First-principles data

| crystal | symmetry | theory | remark | mixing energy relative to Au3Ag and Cd3Ag in the Cmmm structure [meV per atom] |
|---|---|---|---|---|
| Ag2AuCd5 | Immm | DFT-PBEsol | doubtful: the cell and its end members may not have kept one structure | -64.05 |
| Ag2Au5Cd | Immm | MS-PBEl | doubtful: it includes the strain energy of another functional's geometry | -62.60 |